| crystal | case | theory | QTAIM atomic charge of Be in the ground state [e] |
|---|---|---|---|
| GaN | phosphorus–beryllium defect pair (P_N–Be_Ga), charge -1, atom: Be with 3 N at 1.78 to 1.79 Å and 1 P at 2.08 Å, part of the defect | r2SCAN | 1.68 |